Calculations on the reaction SiHF2* → SiF2* + H* on Rh(100) with rev-vdW-DF2 (remark: not checked against measurements) yield an energy of reaction with all species adsorbed separately of -1.08 eV.
With r2SCAN+rVV10//rev-vdW-DF2, we obtain for SiCl3I(ads) → SiCl3(ads) + I(ads) on CoSi2(110) with mixed Co/Si termination (remark: not checked against measurements) an energy of reaction with all species adsorbed separately of -1.43 eV.
With r2SCAN+rVV10//rev-vdW-DF2, we obtain for the reaction HCOOH* → COOH* + H* on Ru(10-15) precovered with 1.8 acac per nm² (1.69 nm² cell, acac: acetylacetonate) (remark: not checked against measurements) an energy of reaction with all species adsorbed separately of -0.74 eV.
Calculations on Al(CH3)3* + NiCl2* → Al(CH3)3Cl* + NiCl* on NiAl(100) (Al termination) with r2SCAN+rVV10//rev-vdW-DF2 (remark: this method puts whole depositions too far uphill; a bond is so stretched that an adsorbate may be little more than its pieces) yield an energy of reaction with all species adsorbed separately of 0.16 eV.
With r2SCAN+rVV10, we obtain for the reaction N-GaEt2* + NH3 + NH3 → N-GaEt(NH2)* + C2H6 + NH3 (co-reactant's ligand exchange; following N-H* + GaEt3 → N-GaEt2* + C2H6; the grafted Ga is bonded to one N and one NH2 of the surface) on β-Si3N4(0001) with respective NH2 and NH surface densities of 6.0 and 6.0 nm⁻² (1.50 nm² supercell) (remark: not checked against measurements; other bonds change too) a final-state energy with the by-product desorbed, referenced to the isolated reactants of -0.38 eV and a desorption energy of the two gas-phase products of 0.45 eV.
With RPBE//rev-vdW-DF2, we obtain for SiH3Cl* dissociation into SiH3* and Cl* on the Si-terminated (112) surface of tetragonal MoSi2 with 5.6 preadsorbed I atoms per nm² (surface cell area 1.24 nm²) (remark: not checked against measurements; the surface itself rearranges; the search may have missed a lower arrangement of the layer) an energy of reaction with all species adsorbed separately of 1.43 eV.
With ωB97M-V//r2SCAN+rVV10, we obtain for the reaction O-H* + O-TiCl3* → (O)2TiCl2* + HCl (later ligand exchange; following O-H* + TiCl4 → O-TiCl3* + HCl; the grafted Ti is bonded to one O and two OH of the surface) on hydroxylated α-Al2O3(0001) surface (15.3 bridging OH nm⁻²) (1.37 nm² surface cell) (remark: not checked against measurements) an energy change of reaction to the separated products at the most favorable site identified of 1.05 eV.
With rev-vdW-DF2, we obtain for the formation of SiH3* and Cl* from SiH3Cl* on the Co/Si-terminated CoSi(100) slab with PF3 preadsorbed at a surface density of 4.3 nm⁻² (surface cell area 1.17 nm²) (remark: not checked against measurements; it may split as it lands) an energy of reaction with all species adsorbed separately of -0.23 eV.
With optB88-vdW//rev-vdW-DF2, we obtain for C2H2* → CHC* + H* on Al/Cu-terminated η2-CuAl(001) (axes b < c < a) (remark: not checked against measurements) an energy of reaction with all species adsorbed separately of 0.89 eV.
With RPBE//r2SCAN+rVV10, we obtain for the etch step (*Si)2(*SiH)SiH + H2O2(g) → (*Si)(*SiH)SiH(OH) + *Si(OH) (H2O2 breaking the Si-Si back bond; doped with P; P in place of a subsurface Si, two bonds from the site) on H-Si(100) surface (2×1, 1 H on each dimer atom) (1.18 nm² surface cell) (remark: not checked against measurements; a state is metallic, and so sensitive to the k-mesh; for very heavy doping, and the dopant's effect is uncertain by about 0.1 eV) a reaction energy ΔEr (product relative to isolated reactants) of -3.07 eV.
With rev-vdW-DF2, we obtain for the reaction Hf(MeCp)* + H* → Hf* + MeCpH* on Si-terminated HfSi(210) (axes b < c < a) (MeCpH: 1-methylcyclopentadiene) (remark: this method puts whole depositions too far uphill) an energy of reaction with all species adsorbed separately of 2.09 eV.
Calculations on the reaction SiH2I2* → SiH2I* + I* on Ni-terminated δ-Ni2Si(100) (axes b < a < c) precovered with 2.9 CH2CHCH2 per nm² (surface cell area 1.05 nm²) with r2SCAN+rVV10//rev-vdW-DF2 (remark: not checked against measurements; the layer rearranges into a higher form than its reference, and a lower one may exist; it may split as it lands) yield an energy of reaction with all species adsorbed separately of -0.56 eV.